{"formula": "AlN", "sg": "P63mc", "case": "Sb on Al's site at the I2 stacking fault on (0001), charge 0", "xc": "PBEsol on r2SCAN geometries", "remark": "not checked against measurements; a lower structure may be missing", "ΔE_seg (site adjacent to the fault plane, nearest position, negative = segregation favored) [eV]": -0.403}
{"formula": "neutral Si–O bond hydrolysis in Si(OSiH3)2Cl–OSiH3 (SiO2 cluster model) in water", "case": "3 further explicit waters, in pure water, associative path", "xc": "ωB97M-V/SMD//B3LYP-D4", "remark": "this method missed its lab check; the change with temperature is unreliable", "largest free energy barrier at 80 °C measured from the reactants or any preceding minimum [kJ mol⁻¹]": 78.0, "lg(k/s⁻¹) per bond from Eyring theory in pure H2O at 80 °C": 1.3, "largest free energy barrier at 160 °C measured from the reactants or any preceding minimum [kJ mol⁻¹]": 93.8, "lg(k/s⁻¹) per bond from Eyring theory in pure H2O at 160 °C": 1.6}
{"formula": "amorphous InGaZnO4 (cooled at 3 K/ps)", "case": "O atom (bonded to 2 In, 1 Ga and 1 Zn; 3.27 Å from the defect) at interstitial H (charge -1; as a hydroxyl; nearest metals Ga at 2.6 Å, Ga at 2.6 Å, Zn at 3.1 Å, Zn at 3.1 Å and Zn at 3.2 Å)", "xc": "r²SCAN", "remark": "such values missed their lab check; a learned potential made the glass; metals trap two of the electrons, and in HSE06 such forms are almost never as stable as charge +1; includes a lasting rearrangement of the glass", "¹⁷O quadrupole coupling constant (C_Q) [MHz]": 3.83, "η (EFG)": 0.39}
{"formula": "reaction of the H2F3⁻ anion with Si(OSiH3)2(OH)–OSiH3 (model compound for SiO2) that cleaves the Si–O linkage in water", "case": "3 further explicit waters, etchant at 1 mol/L, associative path", "xc": "ωB97M-V/C-PCM//B3LYP-D4", "remark": "this method missed its lab check", "complexation free energy at 25 °C (reactant complex minus separated reactants) [kJ mol⁻¹]": 34.1, "ΔG‡(TS1) relative to separated reactants (Si–F formation + 2 H transfers, 25 °C) [kJ mol⁻¹]": 53.2, "free energy of intermediate 1 (adduct) at 25 °C with respect to the separated reactants [kJ mol⁻¹]": 44.0, "relative Gibbs energy of TS2 (hydrogen transfer, 25 °C, separated reactants as zero) [kJ mol⁻¹]": 45.8, "relative free energy at 25 °C of the adduct formed as the second intermediate, with the sum of the isolated reactants set to zero [kJ mol⁻¹]": 39.6, "TS3 free energy vs. free reactants (Si-O bond rupture, 25 °C) [kJ mol⁻¹]": 42.1}
{"formula": "gaseous InCl2(OCH2CF3)⁻", "case": "doublet, anion of: dichloro(2,2,2-trifluoroethoxo)indium", "xc": "ωB97X-D3(BJ)", "highest Hirshfeld-partitioned spin population at a single Cl center": 0.11, "Hirshfeld spin population on the 2,2,2-trifluoroethoxo ligand": 0.10}
{"formula": "non-crystalline HfO2 with 6.7 surface OH groups per square nanometer", "case": "HfCl4 adsorbed on a full inhibitor layer of pyrrole (bound by pyrrole + OH* → C4H4N* + H2O; 3.3 per nm²), less one molecule per cell,, 1.19 nm² cell", "xc": "r2SCAN+rVV10", "remark": "not checked against measurements; includes a rearrangement of the surface; one patch of a glass that a learned potential made", "adsorption energy for molecular (undissociated) adsorption, negative if favorable [eV]": -2.25}
{"formula": "NH3 on Si-H- and NH-terminated β-Si3N4(0001) (6.0 and 6.0 per nm², respectively)", "case": "coverage 0.67 per nm², intact", "xc": "CCSD(T)-corrected RPA+rSE//r2SCAN+rVV10", "remark": "not checked against measurements", "adsorption energy (negative if bound) [eV]": -0.32}
{"formula": "amorphous Ga-Zn oxide (Ga:Zn = 1:1)", "case": "O atom (bonded to 3 Ga; 2.60 Å from the defect) at interstitial H (charge -1; as H on metal; nearest metals Zn at 1.7 Å, Zn at 1.8 Å, Ga at 2.5 Å, Zn at 3.1 Å and Ga at 3.3 Å)", "xc": "LAK on r2SCAN geometries", "remark": "such values missed their lab check; a learned potential made the glass; usually not the lowest form at this charge", "¹⁷O quadrupole coupling constant (C_Q) [MHz]": 5.74}
{"formula": "amorphous In-Ga-Zn oxide (In:Ga:Zn = 3:1:1)", "case": "In atom (with a share of the trapped electrons; neighbours O at 2.06, 2.27, 2.27 and 2.65 Å; nearest metal Ga at 2.91 Å; 3.59 Å from the defect) at interstitial H (charge -1; as a hydroxyl; nearest metals Ga at 2.4 Å, Zn at 2.7 Å, Ga at 2.8 Å, Zn at 2.8 Å and Zn at 3.0 Å)", "xc": "LAK on r2SCAN geometries", "remark": "such values missed their lab check, which had only other elements; a learned potential made the glass; it may ionize in a larger cell; metals trap two of the electrons, and in HSE06 such forms are almost never as stable as charge +1; includes a lasting rearrangement of the glass", "¹¹⁵In quadrupolar coupling constant C_Q [MHz]": -408, "η (EFG)": 0.26}
{"formula": "gaseous Ir(allyl)", "case": "name: (allyl)iridium", "xc": "ωB97M-V without VV10//ωB97X-D3(BJ)", "remark": "not checked against measurements", "electronic contribution to the mean static polarizability [Å³]": 11.1}
{"formula": "an O vacancy near the interface of amorphous Al2O3 on amorphous InGaZn4O7", "case": "6.4 Å into the amorphous InGaZn4O7 from interface 1, total charge 0, reaction: the O vacancy + H2 → 2 H on its cations", "xc": "HSE", "remark": "one path at one site in one model; not checked against measurements", "forward reaction barrier [eV]": 1.03, "Ea,rev [eV]": 1.25, "EFS − EIS [eV]": -0.22}
{"formula": "interstitial H near the interface of amorphous HfO2 on monolayer MoS2", "case": "0.3 Å into the monolayer MoS2 from interface 1, bonded to 1 O at charge +1, bonded to 1 Hf at charge -1", "xc": "r2SCAN+rVV10", "remark": "one site in one model; one charge is only metastable; its depth differs with its charge; the same calculation in HSE06 missed its lab check", "energy separation from the monolayer MoS2 VBM up to the (+1/-1) transition level [eV]": 2.27}
{"formula": "4H-SiC", "case": "vanadium-on-Si substitution, 4H polytype, quasi-cubic (k) Si site, charge -1, 2 unpaired electrons", "xc": "r²SCAN", "V–C distance to the 3 nearest C neighbors [Å]": 2.02, "V–C bond-stretching force constant (3 nearest C neighbours) [eV/Å²]": 10.0, "4th shortest V–C interatomic distance [Å]": 2.06, "V–C stretching force constant for the 4th nearest C atom [eV/Å²]": 8.1}
{"formula": "Al4Ca", "sg": "I4/mmm", "case": "averaged over orientations, single crystal with fully diffuse surfaces", "xc": "RPBE + a Boltzmann size-effect model", "remark": "not checked against measurements; its bulk resistivity comes from a calculation that missed its lab check", "resistivity of a 5 nm wide square wire at 295 K [micro-ohm cm]": 80.2, "resistivity of a 10 nm wide square wire at 295 K [micro-ohm cm]": 55.6, "resistivity of a 20 nm wide square wire at 295 K [micro-ohm cm]": 43.1, "resistivity of a 50 nm wide square wire at 295 K [micro-ohm cm]": 35.9}
{"formula": "Zn2SnO4", "sg": "P4122", "case": "Ca on Zn's site, on the 4c site with 4 O neighbours at a mean 1.99 Å", "xc": "r2SCAN with HSE06 band edges", "single stable charge state of the dopant [e]": 0.00}
{"formula": "third transition state in the aqueous cleavage of the Si-O bond of Si(OH)3-OSiH3 (a cluster model of SiO2) by HF with H3O⁺", "case": "3 further explicit waters, etchant at 1 mol/L, its parts already together, associative path; at this point: Si-O breaks", "xc": "ωB97M-V/SMD//B3LYP-D4", "Si(central)–O(leaving) Wiberg index": 0.20, "IAO charge on the central Si atom [e]": 1.97, "IAO charge on the leaving O [e]": -0.88}
{"formula": "the gas-phase oxidative addition MoI4 + SiH4 → MoH(SiH3)I4", "xc": "transition-state theory with Eckart tunneling on ωB97M-V//ωB97X-D3(BJ)", "remark": "this method missed its lab check on rates; part of the path wasn't followed, so the barrier may be higher; needs a change of spin, so may be far slower; may be far slower at low pressure; a path in another spin may be far faster", "log₁₀ reaction probability per collision (100 °C, singlet surface, high-pressure limit)": -28.5, "log₁₀ reaction probability per collision (200 °C, singlet surface, high-pressure limit)": -23.2, "log₁₀ reaction probability per collision (300 °C, singlet surface, high-pressure limit)": -19.8, "log₁₀ reaction probability per collision (400 °C, singlet surface, high-pressure limit)": -17.3}
{"formula": "the gas-phase reaction GaCl2(hfac) → GaCl2 + hfac", "case": "hfac: hexafluoroacetylacetonato", "xc": "ωB97M-V//PBE0-D3(BJ)", "remark": "not checked against measurements", "ΔH_diss(298 K) of the bond [kJ mol⁻¹]": 423.3, "free energy change ΔG for the reaction at 298 K, 1 bar [kJ mol⁻¹]": 358, "free energy change ΔG for the reaction at 500 K, 1 bar [kJ mol⁻¹]": 312, "free energy change ΔG for the reaction at 700 K, 1 bar [kJ mol⁻¹]": 267}
{"formula": "a-InGaZnO (In:Ga:Zn = 1:4:1)", "case": "Ga atom (bonded to 4 O; 3.89 Å from the defect) at an O vacancy holding one H (charge +1; as H on metal; the missing O was bonded to 3 Ga; nearest metals Ga at 1.8 Å, Ga at 2.0 Å, Ga at 2.2 Å, Ga at 3.1 Å and Zn at 3.1 Å)", "xc": "LAK on r2SCAN geometries", "remark": "such values missed their lab check; a learned potential made the glass; the sign means little, as η is near 1", "⁷¹Ga quadrupolar coupling constant C_Q [MHz]": 11.2}
{"formula": "pristine Mo(110)", "case": "reaction Hf(NMe2)4 → C8H23HfN4* + H* (by C-H scission; Hf(NMe2)4 = tetrakis(dimethylamido)hafnium) at a full inhibitor layer of 3-hexyne (bound by hexyne → C6H9* + ½ H2; 3.3 per nm²), less one molecule per cell,, 1.54 nm² cell", "xc": "r2SCAN+rVV10", "remark": "not checked against measurements", "apparent activation energy relative to the separated reactants [eV]": -0.23, "ΔE‡ (from the adsorbed state) [eV]": 0.65, "change in transition-state energy due to the inhibitor (inhibited − uninhibited, most favorable site on each) [eV]": 3.01, "ΔE_rxn (separated reactants → adsorbed products) [eV]": -1.19}
{"formula": "gaseous Co(MeCp)H⁻", "case": "triplet, anion of: hydrido(methylcyclopentadienyl)cobalt", "xc": "ωB97X-D3(BJ)", "shortest distance from the central cobalt atom to a ligand carbon atom [Å]": 2.241, "longest center-to-ligand Co–C distance [Å]": 2.262, "center-to-ligand Co-H separation [Å]": 1.638, "H-Co-MeCp angle [degrees]": 179}
{"formula": "F-adsorbed Cu(110) (θ = 11.2 F/nm², initially adsorbate-free surface)", "case": "reaction 1/2 F2(g) → F(surface), 0.72 nm² cell", "xc": "r2SCAN+rVV10", "remark": "this method missed its lab check; a rebuilt layer, which a real surface needn't reach", "ΔEr averaged over coverage from 0 to this value [eV]": -3.14, "incremental reaction energy, averaged from 8.4 per nm² up to this coverage [eV]": -2.77}
{"formula": "amorphous Si2N2O terminated with 1.7 NH2, 3.4 OH and 3.4 NH groups per nm²", "case": "etch step (*NH)2(*O)Si(OH) + HCl(g) → (*NH)(*O)SiCl(OH) + *NH2 (HCl breaking the Si-N back bond), at the Si that starts bonded to O at 1.62, O at 1.66, N at 1.70 and N at 1.73 Å, whose 1.73 Å bond breaks, 1.18 nm² cell", "xc": "rev-vdW-DF2//r2SCAN+rVV10", "remark": "not checked against measurements; its edge-sharing tetrahedra may be unusually reactive; one patch of a glass that a learned potential made; one site of one small amorphous model; the surface is metastable, as it has a lower form", "product energy relative to the separated reactants [eV]": -0.50}
{"formula": "Hf(OMe)4 adsorbed on bare Ru(0001)", "case": "coverage 0.99 per nm², intact", "xc": "r2SCAN+rVV10", "energy cost of deforming the surface to its adsorbed geometry [eV]": 0.25, "ΔE_def of the adsorbate [eV]": 2.72, "interaction energy of the deformed adsorbate and surface [eV]": -5.87, "ΔEc,nl on adsorption (nonlocal dispersion term) [eV]": -1.03}
{"formula": "*Mo(NH3)Cl4 → *MoCl4 + *NH3 on β-Mo2N(001) (Mo/N-terminated)", "xc": "harmonic transition-state theory on r2SCAN+rVV10//rev-vdW-DF2", "remark": "the same calculation in rev-vdW-DF2 missed its lab check on barriers; may include the slab's own magnetism; the program warned about an electronic state; only an estimate, as no saddle converged", "log10 of the reverse reaction rate per site in s⁻¹ at unit coverages and 300 °C": 1.6}
{"formula": "substitutional N on the O site in amorphous Ga-Zn-O (Ga:Zn = 1:2)", "case": "charge 0, with N bonded to Zn at 1.93 Å, Ga at 1.94 Å, Zn at 1.95 Å, Zn at 2.06 Å", "xc": "r²SCAN", "remark": "a learned potential made the glass", "Bader charge on that N atom [e]": -1.30}
{"formula": "L12 NbZn3", "sg": "Pm-3m", "case": "r2SCAN structure", "xc": "PBEsol + Boltzmann transport with a constant relaxation time", "remark": "the same calculation in r2SCAN missed its lab check on Hall coefficients for a constant mean free path; the mean Hall coefficient's sign depends on the scattering that is assumed", "ordinary low-field Hall coefficient RH at 295 K (negative for electrons) [×10⁻¹⁰ m³/C]": -2.32}
{"formula": "gallium-doped wurtzite Al0.67Sc0.33N (16.7% of cation sites)", "case": "(0001) film at +2% biaxial strain, one quasi-random Al24Sc16Ga8N48 cell, uniform polarization reversal through the layered hexagonal structure", "xc": "r2SCAN+rVV10", "Ps along c (ΔP/2) [μC/cm2]": 98.8, "mean anion displacement relative to the cations [Å]": 0.940, "Z* of an anion averaged over its travel [e]": -3.11}
{"formula": "WC", "sg": "P-6m2", "case": "freestanding (0001) thin film (t = 0.43 nm), 3 atomic layers, both faces W-terminated", "xc": "PBEsol on rescaled r2SCAN geometries", "remark": "this method missed its lab check on elements' work functions", "work function Φ [eV]": 4.93}
{"formula": "bare Rh(111)", "case": "S atom (in F3S; bonded to 3 F, and to Rh of the surface) of reacted SF6 (split into F3S (on Rh) and 3 × F (on Rh)), coverage 1.01 per nm²", "xc": "r2SCAN on r2SCAN+rVV10 geometries", "remark": "other products may be lower", "Bader atomic charge q(S) in the electronic ground state [e]": 2.47, "QTAIM charge of S in the presence of the core hole, including the hole's charge [e]": 1.84, "extra electrons in the adsorbate's Bader volumes with the core hole relative to the ground state (overestimate of charge transfer)": 0.91}
{"formula": "Al2O3 on the Ga-terminated GaAs(001) surface", "case": "Ga atom (bonded to 1 H at 1.58 Å, 1 O at 1.93 Å and 2 As at 2.41 to 2.44 Å; 0.8 Å into the GaAs from the interface) in a stack", "xc": "r2SCAN ΔSCF on HSE06 geometries", "remark": "atoms' shifts narrowly missed their lab check; one small model of the interface", "Ga 2p binding energy shift relative to the average inside the GaAs layer [eV]": -0.08}
{"formula": "dissociative ionization of gaseous BrF3 into BrF2 + F⁺ + 2 e⁻ by electron impact", "xc": "CCSD(T)//ωB97X-D3(BJ)", "remark": "not checked against measurements", "0 K thermochemical threshold energy [eV]": 19.72}